DFT results

amorphous oxide of In and Ga in the atomic ratio 3:1, mean spectrum of 8 random O atoms, quenched, defect-free, sample ID 3, 1 eV broadening applied, energy calibrant: measured ZnO peak
functional: LAK with a full core hole on r²SCAN geometries
remark: not checked against measurements; a learned potential made the glass
absolute height of the 1st of 2 peaks in the oxygen K-edge absorption spectrum: 1.00 Mb
O K-edge XANES peak height (absolute cross section, 2nd of 2 peaks): 0.63 Mb